InAlP2 (P-4m2) with Sn on 6.25% of the In sites (6.8×10²⁰ cm⁻³), ordered alloy, periodic array of neutral dopants, at the undoped r2SCAN lattice, no spin-orbit coupling by LAK on r²SCAN geometries (remark: not checked against measurements; its carriers are neither clearly free nor bound) => calculated mean position of the majority-spin Sn s level in the band gap with respect to the valence band top 2.19 eV, calculated bottom of the majority-spin tin s level in the gap above the valence band edge 2.10 eV, calculated top of the majority-spin Sn s level in the gap above the valence band edge 2.26 eV, filling fraction of the majority-spin Sn s state in the bandgap 93 %, Sn-projected weight of the majority-spin Sn s level within the bandgap 28 %